Task: estimate the HSE06 on r2SCAN geometries result for interstitial Na at the C core of the basal 30° Shockley partial in SiC (P63mc) (4H polytype, Burgers vector 1/3⟨1-100⟩, line along ⟨11-20⟩, glide plane (0001), core structure: glide set, with its core atoms paired along the line, one defect per 12.3 Å of line) (remark: the same calculation in r2SCAN missed its lab check in Si).
Answer: binding energy to the dislocation (positive if they attract, charge +1) 3.17 eV

Q: What does r²SCAN give for Cu substituting for Ga at the Ga core of a 90° Shockley partial in AsGa (#216) (Burgers vector 1/6⟨112⟩, line along ⟨110⟩, glide plane (111), core structure: glide set, with the double-period reconstruction, one defect per 16.0 Å of line) (remark: this method missed its lab check in Si)?
A: The binding energy to the dislocation (positive if they attract, Fermi level at mid-gap, charge 0 at the core and -2 in the bulk) is 0.71 eV, the binding energy to the dislocation (positive if they attract, charge +1) is 1.43 eV, the binding energy to the dislocation (positive if they attract, charge 0) is 1.14 eV and the binding energy to the dislocation (positive if they attract, charge -2) is -0.15 eV.

Task: estimate the RPBE on PBEsol geometries result for Cu_i at the pure edge dislocation, b = (1/2)⟨110⟩, in Cu (#225) (dislocation with b = 1/2⟨110⟩ lying along ⟨112⟩ in the (111) slip plane, defect–image distance 8.7 Å along the line) (remark: the same calculation in r2SCAN missed its lab check; may not be converged with the cell's size).
Answer: binding energy to the dislocation (positive if they attract) 1.60 eV

Task: estimate the r2SCAN on PBEsol geometries result for Mo-site Cu impurity at the mixed dislocation (b = 1/2⟨111⟩, character angle 71°) in Mo (#229) (dislocation with b = 1/2⟨111⟩ lying along ⟨111⟩ in the (110) slip plane, defect–image distance 8.1 Å along the line) (remark: this method missed its lab check in other metals).
Answer: binding energy to the dislocation (positive if they attract) 1.10 eV

Task: estimate the RPBE on PBEsol geometries result for Al at an Ru lattice site, (0001)⟨11-20⟩ edge dislocation, in Ru (#194) (b = 1/3⟨11-20⟩, line direction ⟨1-100⟩, slip plane (0001), one defect per 9.3 Å of dislocation line) (remark: the same calculation in r2SCAN missed its lab check in other metals).
Answer: binding energy to the dislocation (positive if they attract) 0.96 eV

Q: What does RPBE on PBEsol geometries give for substitutional Cr on the Rh site at the 1/2⟨110⟩ edge dislocation in Rh (#225) (dislocation with b = 1/2⟨110⟩ lying along ⟨112⟩ in the (111) slip plane, defect–image distance 9.3 Å along the line) (remark: the same calculation in r2SCAN missed its lab check in other metals)?
A: The binding energy to the dislocation (positive if they attract) is 0.12 eV.

Task: estimate the r²SCAN result for interstitial magnesium at an undissociated basal-plane screw dislocation in GaN (#186) (Burgers vector 1/3⟨11-20⟩, line along ⟨11-20⟩, core structure: shuffle set, in the middle of a six-membered ring, one defect per 12.7 Å of line) (remark: this method missed its lab check in Si).
Answer: binding energy to the dislocation (positive if they attract, Fermi level at mid-gap, charge 0 at the core and +2 in the bulk) 1.79 eV and binding energy to the dislocation (positive if they attract, charge +2) 1.37 eV

Task: estimate the r²SCAN result for In substituting for Al at an a-type threading edge dislocation (TED) in AlN (#186) (Burgers vector 1/3⟨11-20⟩, line along [0001], glide plane (1-100), core structure: 4 ring, one defect per 10.0 Å of line) (remark: this method missed its lab check in Si; the clean core has a lower form, which was corrected for).
Answer: binding energy to the dislocation (positive if they attract, Fermi level 0.56 eV above the valence band) 1.89 eV and binding energy to the dislocation (positive if they attract, Fermi level 3.09 eV above the valence band) 1.89 eV

Q: What does RPBE on PBEsol geometries give for substitutional Co on the Al site at the 1/2⟨110⟩ 60° dislocation in Al (#225) (dislocation with b = 1/2⟨110⟩ lying along ⟨110⟩ in the (111) slip plane, defect–image distance 8.5 Å along the line) (remark: the same calculation in r2SCAN missed its lab check)?
A: The binding energy to the dislocation (positive if they attract) is 0.36 eV.

Q: What does r²SCAN give for Li interstitial at the 90° Shockley partial dislocation in Ge (#227) (Burgers vector 1/6⟨112⟩, line along ⟨110⟩, glide plane (111), core structure: glide set, with the double-period reconstruction, one defect per 16.1 Å of line) (remark: this method missed its lab check in Si)?
A: The binding energy to the dislocation (positive if they attract, Fermi level 0.02 eV above the valence band) is 0.28 eV and the binding energy to the dislocation (positive if they attract, Fermi level 0.24 eV above the valence band) is 0.28 eV.

Task: estimate the HSE06 on r2SCAN geometries result for V_Si at the core of an interstitial Frank partial dislocation in Si (#227) (Burgers vector 1/3⟨111⟩, line along ⟨110⟩, fault plane (111), core structure: 5/7 ring, with every atom fourfold, one defect per 15.4 Å of line) (remark: the same calculation in r2SCAN missed its lab check).
Answer: binding energy to the dislocation (positive if they attract, Fermi level 0.19 eV above the valence band) 2.87 eV and binding energy to the dislocation (positive if they attract, Fermi level 0.8 eV above the valence band) 2.71 eV

Task: estimate the RPBE on PBEsol geometries result for P on Ta's site at the 1/2⟨111⟩ edge dislocation in Ta (Im-3m) (Burgers vector 1/2⟨111⟩, line along ⟨112⟩, glide plane (110), one defect per 8.0 Å of line) (remark: the same calculation in r2SCAN missed its lab check).
Answer: binding energy to the dislocation (positive if they attract) 1.40 eV

Task: estimate the r2SCAN on PBEsol geometries result for Pt on W's site at the 1/2⟨111⟩ screw dislocation in W (Im-3m) (Burgers vector 1/2⟨111⟩, line along ⟨111⟩, one defect per 8.2 Å of line) (remark: this method missed its lab check).
Answer: binding energy to the dislocation (positive if they attract) 1.37 eV

Task: estimate the r2SCAN on PBEsol geometries result for Ru on Ir's site at the 1/2⟨110⟩ edge dislocation in Ir (Fm-3m) (Burgers vector 1/2⟨110⟩, line along ⟨112⟩, glide plane (111), one defect per 9.4 Å of line) (remark: this method missed its lab check in other metals).
Answer: binding energy to the dislocation (positive if they attract) 0.08 eV

Task: estimate the GGA-PBEsol result for substitutional Zn on the Nb site at the 1/2⟨111⟩ edge dislocation in Nb (#229) (dislocation with b = 1/2⟨111⟩ lying along ⟨112⟩ in the (110) slip plane, defect–image distance 8.0 Å along the line) (remark: the same calculation in r2SCAN missed its lab check in other metals).
Answer: binding energy to the dislocation (positive if they attract) 0.44 eV

Task: estimate the r²SCAN result for In substituting for P at the P-core 60° perfect dislocation in InP (#216) (Burgers vector 1/2⟨110⟩, line along ⟨110⟩, glide plane (111), core structure: glide set, with a 5/7 ring and a single period, one defect per 16.7 Å of line) (remark: this method missed its lab check in Si).
Answer: binding energy to the dislocation (positive if they attract, charge 0) 2.26 eV

Task: estimate the r2SCAN on RPBE geometries result for Si at an Co lattice site, (0001)⟨11-20⟩ edge dislocation, in Co (#194) (b = 1/3⟨11-20⟩, line direction ⟨1-100⟩, slip plane (0001), one defect per 8.7 Å of dislocation line) (remark: this method missed its lab check in other metals; this method wrongly puts fcc cobalt below hcp).
Answer: binding energy to the dislocation (positive if they attract) 0.08 eV